Calculated properties

formula, space group, system, functional, remark, result
LuPd2Sn, Fm-3m, r2SCAN structure, r²SCAN + spin-orbit coupling + Boltzmann transport with a constant mean free path, not checked against measurements, "transverse orbital magnetoresistance Δρ/ρ (averaged over three axes, with field times mean free path at 100 T nm) 1.1 %; transverse orbital magnetoresistance Δρ/ρ (averaged over three axes, with field times mean free path at 1000 T nm) 35 %; longitudinal orbital magnetoresistance Δρ/ρ (averaged over three axes, with field times mean free path at 100 T nm) 0.84 %; longitudinal orbital magnetoresistance Δρ/ρ (averaged over three axes, with field times mean free path at 1000 T nm) 23 %"
clean Si(001)-(2×1) under −3.0% biaxial strain, -, "reaction In (adatom) + Si (top layer) → In (top layer) + Si (adatom) (incorporation of an adatom), 2.22 nm² cell", r²SCAN+rVV10, -, mean length of the In atom's bonds to the host (in the top layer) 2.58 Å